r²SCAN gives Pt segregated at the Σ5 (310)[001] symmetric tilt grain boundary in bcc Mo (energetically preferred interstitial position, 0.78 nm² of boundary area per solute atom) (remark: this method missed its lab check) a segregation energy from a substitutional site in bulk Mo (negative if bound) of 0.83 eV. r²SCAN predicts that W segregant at the Ti-terminated Mo(110)/TiN(111) coincidence interface (solute on the most compressed Mo site, one per 0.98 nm², 14:13 cell match, 0.8° rotation, TiN strain 0.2% and -2.7%) (remark: not checked against measurements; an idealized interface, with no sites tried inside the TiN) has a segregation energy from a substitutional site in bulk Mo (negative if bound) of 0.00 eV.